Simulation summary

At the r2SCAN meta-GGA level, the (011) surface of NbW4Mo3 (Pmmm) (ending in WMo over WMo and NbW) shows a work function φ of 3.90 eV.